DFT results

PbSiN2 [P3m1], -0.5% biaxial strain in the (0001) plane / PBE+rVV10L (remark: doubtful) / CBM effective mass 0.58 mₑ
HfZr<sub>2</sub>O<sub>6</sub> [P-3m1, #164], at 8 GPa / GGA-PBE / CBM effective mass 0.88 mₑ
InAl<sub>5</sub>P<sub>6</sub> [P3m1, #156] / r²SCAN / CBM effective mass 0.41 mₑ
Al<sub>2</sub>TeSe [R3m, #160] / LDA (remark: doubtful) / CBM effective mass 0.39 mₑ